Q: What does LDA give for a neutral boron vacancy (site 3 of 3) in Ga3Al2B3P8 (space group P222, No. 16) (32-atom supercell, referenced to the pure elements) (remark: doubtful: it includes the strain energy of another functional's geometry)?
A: The formation energy is 2.87 eV.

Task: estimate the MACE-MPA-0+D3(BJ) (machine-learned potential) result for a neutral tellurium vacancy (site 1 of 4) in In8Te4Se3S (space group Pm, No. 6) (32-atom supercell, referenced to the pure elements).
Answer: formation energy 1.72 eV

Task: estimate the LDA result for a neutral titanium vacancy in CrTiHfN3 (space group P3m1, No. 156) (24-atom supercell, referenced to the pure elements) (remark: not the ground state; doubtful: it includes the strain energy of another functional's geometry).
Answer: formation energy 3.95 eV

Task: estimate the PET-OMat-S (machine-learned potential) result for neutral interstitial lanthanum in LaNi4Cu (space group P-6m2, No. 187) (36-atom supercell, referenced to the pure elements).
Answer: formation energy 3.10 eV

Task: estimate the PET-OMat-S (machine-learned potential) result for the neutral carbon interstitial in Sr2CuNi3Sb4 (space group P-4m2, No. 115) (30-atom supercell, referenced to the pure elements).
Answer: formation energy 2.53 eV

Task: estimate the N12 result for neutral interstitial boron in Ca3Pt6B2Si (space group C2/m, No. 12) (36-atom supercell, referenced to the pure elements) (remark: doubtful: it includes the strain energy of another functional's geometry).
Answer: formation energy 1.90 eV

Task: estimate the r2SCAN result for a neutral B interstitial in MgAgSn (space group I4/mmm) (30-atom cell, from the pure elements).
Answer: formation energy 2.36 eV

Task: estimate the PBEsol result for neutral interstitial sulfur in kaliochalcite (KH3Cu2S2O10) (36-atom supercell, referenced to the pure elements) (remark: doubtful).
Answer: formation energy 2.62 eV

Task: estimate the HSE06 result for a neutral W-on-Ru antisite (site 2 of 2) in VWRu6 (space group P-6m2) (24-atom cell, from the pure elements) (remark: doubtful: it includes the strain energy of another functional's geometry).
Answer: formation energy -0.33 eV

Task: estimate the r2SCAN result for a neutral selenium vacancy in Pb4S3Se (space group Cmmm, No. 65) (32-atom supercell, referenced to the pure elements).
Answer: formation energy 2.50 eV

Q: What does SevenNet-0 (machine-learned potential) give for a neutral palladium vacancy (site 1 of 5) in HfMnPd14 (space group P4/mmm, No. 123) (32-atom supercell, referenced to the pure elements)?
A: The formation energy is 1.04 eV.

Task: estimate the PBEsol+D3 result for neutral antisite phosphorus on the gallium sublattice (site 1 of 2) in InGa2P3 (space group R3, No. 146) (24-atom supercell, referenced to the pure elements) (remark: doubtful: it includes the strain energy of another functional's geometry).
Answer: formation energy 2.26 eV

Task: estimate the r2SCAN result for a neutral ruthenium vacancy (site 2 of 4) in Ti2Ru4PtAl3 (space group R3m, No. 160) (30-atom supercell, referenced to the pure elements).
Answer: formation energy 2.80 eV

Task: estimate the r²SCAN-L result for a neutral rhodium vacancy (site 3 of 3) in Sc6Rh5Ge (space group Immm, No. 71) (24-atom supercell, referenced to the pure elements) (remark: doubtful: it includes the strain energy of another functional's geometry).
Answer: formation energy 1.94 eV

Q: What does HSE06+D3(BJ) give for a neutral Li interstitial in Mo4S5SeTe2 (space group Pm) (24-atom cell, from the pure elements) (remark: doubtful: it includes the strain energy of another functional's geometry)?
A: The formation energy is -1.22 eV.

Task: estimate the PET-OMat-S (machine-learned potential) result for a neutral barium vacancy in Ba2AgAuAs2 (space group P-6m2, No. 187) (24-atom supercell, referenced to the pure elements).
Answer: formation energy 3.47 eV

Task: estimate the LDA result for neutral antisite indium on the zirconium sublattice in Zr4Au3In (space group P4/mmm, No. 123) (32-atom supercell, referenced to the pure elements) (remark: doubtful: it includes the strain energy of another functional's geometry).
Answer: formation energy 0.40 eV

Q: What does PBEsol give for neutral antisite tin on the indium sublattice in InSn2Se4 (space group I-42d, No. 122) (28-atom supercell, referenced to the pure elements)?
A: The formation energy is 0.53 eV.

Q: What does rev-vdW-DF2 give for a neutral rhodium vacancy (4-fold site) in ScRh6As4 (space group P-6m2, No. 187) (33-atom supercell, referenced to the pure elements) (remark: doubtful: it includes the strain energy of another functional's geometry)?
A: The formation energy is 0.15 eV.

Task: estimate the HSE06 result for neutral antisite zinc on the cadmium sublattice in a sheet of CdZn2Se3 (36-atom supercell, referenced to the pure elements) (remark: doubtful: it includes the strain energy of another functional's geometry).
Answer: formation energy -0.42 eV

Task: estimate the SevenNet-l3i5 (machine-learned potential) result for a neutral aluminum vacancy in RhCoZnAl (space group F-43m, No. 216) (32-atom supercell, referenced to the pure elements).
Answer: formation energy 3.24 eV

Task: estimate the SevenNet-l3i5 (machine-learned potential) result for a neutral Pd vacancy in Fe3PtPd2 (space group Pmmm) (36-atom cell, from the pure elements).
Answer: formation energy 2.23 eV

Q: What does r2SCAN give for a neutral H interstitial in AgSbO3 (space group C2/m) (30-atom cell, from the pure elements)?
A: The formation energy is 0.31 eV.

Task: estimate the HSE06 result for a neutral Ge vacancy in W2GeSi3 (space group P21/m) (24-atom cell, from the pure elements) (remark: doubtful: it includes the strain energy of another functional's geometry).
Answer: formation energy 2.50 eV